First-principles data

With QSGW with the vertex, we obtain for Ca3CdO4 (P4/mmm, no. 123) an E_g (QSGW with vertex corrections) of 4.42 eV and a vertex-corrected QSGW direct band gap of 5.26 eV. Calculations on TaMoTe3I (Pmna) with r2SCAN+rVV10 yield a ρ of 8.14 g cm⁻³, a formation energy ΔE_cp relative to the most competing phases of 61 meV/atom and a crystal binding energy relative to isolated atoms of 4.23 eV/atom.